Calculated properties

Compound	Symmetry	Case	experimental value	Theory	Remark	Result
In2GaAlO6	P-6m2	+1.6% uniaxial strain along [0001], other dimensions held	-	SCAN	doubtful	hole mass (harmonic mean over directions) 2.117 m_e
tetragonal Ti2PbCaO6	I-42m	-	-	SevenNet-0 (machine-learned potential)	-	volume 12 Å³/atom
2H-YCuO2	P63/mmc	at 9 GPa	-	PBE	-	calculated smallest direct gap 2.833 eV
monoclinic NbScO4	P2_1	at the lattice parameters of YNbO4	-	PBEsol	-	mean distance to the nearest neighbour 2.011 Å; mean distance from the Sc site to its 7 nearest neighbours 2.229 Å
SrCu2O2	I41/amd	+0.8% biaxial strain in the (001) plane	-	rigid-ion Morse (force field)	doubtful: it relaxed to a cell whose proportions differ from the given one's by over 8%	volume 14 Å³/atom
Sn2HfGeAs4	Cm	-	-	HSE06@PBE	-	calculated band gap 0.7 eV
orthorhombic NiCoNb2	Pmmm	-	-	PBE	-	volume 14 Å³/atom
Pd	Fm-3m	-	bulk modulus = 184 GPa (fcc)	r2SCAN	-	bulk modulus 186 GPa